Calculations on the reaction Ru(Me-amd)2(CO)2(g) + chd(g) → Ru(s) + cyclo[CH2CH2CH2CH2CHCH](g) + 2 CH3NC(CH3)NCH2(g) + 2 CO(g) (Me-amd: N,N'-dimethylacetamidinate, chd: 1,3-cyclohexadiene) with ωB97M(2) with measured sublimation enthalpies (remark: the same calculation in ωB97M-V missed its lab check) yield a 298 K reaction enthalpy of 2.67 eV.
Calculations on the reaction WF6(g) + 3 CH3CH(CH3)OH(g) → W(s) + 3 CH3C(CH3)O(g) + 6 HF(g) with ωB97M-V with measured sublimation enthalpies (remark: this method missed its lab check) yield a 298 K reaction enthalpy of 3.62 eV.
With CCSD(T) with measured sublimation enthalpies, we obtain for the reaction MoCp2Cl2(g) + 2 chd(g) → Mo(s) + 2 C6H6(g) + 2 CpH(g) + 2 HCl(g) (chd: 1,3-cyclohexadiene) a 298 K reaction enthalpy of 0.35 eV.
With ωB97M(2) with measured sublimation enthalpies, we obtain for the reaction CoCp(CO)2(g) + 1/6 (CH3)2NNH2(g) → Co(s) + CpH(g) + 1/3 HCN(g) + 2 CO(g) (remark: the same calculation in ωB97M-V missed its lab check) a 298 K reaction enthalpy of 3.30 eV.
With ωB97M-V with measured sublimation enthalpies and rev-vdW-DF2's formation energy of the solid, we obtain for the reaction Sc(MeCp)3(g) + 3 SiH2I2(g) → ScSi(s) + 3 cyclo[C(CH2)CHCHCHCH](g) + 2 SiHI3(g) + 7/2 H2(g) (remark: this method missed its lab check) a 298 K reaction enthalpy of 5.38 eV.
With ωB97M-V with measured sublimation enthalpies and rev-vdW-DF2's formation energy of the solid, we obtain for the reaction CoCp(CO)2(g) + 2 SiH4(g) → CoSi2(s) + CH3CCH(g) + C2H2(g) + 2 CO(g) + 7/2 H2(g) (remark: this method missed its lab check) a 298 K reaction enthalpy of 1.19 eV.
With CCSD(T) with measured sublimation enthalpies, we obtain for the reaction 1/3 [CuI]3(g) + BH3(g) → Cu(s) + BH2I(g) + 1/2 H2(g) a 298 K reaction enthalpy of -0.16 eV.
With ωB97M(2) with measured sublimation enthalpies, we obtain for the reaction Rh(C2H4)2Cp(g) + 5 HCOOH(g) → Rh(s) + 2 C2H4(g) + 10 CO(g) + 15/2 H2(g) (remark: the same calculation in ωB97M-V missed its lab check) a 298 K reaction enthalpy of 7.35 eV.